formula  space group  method  modulus of elasticity in shear [GPa]  elastic modulus [GPa]
tetragonal Ir$_3$Sm$_5$  P4/ncc  r2SCAN  25  69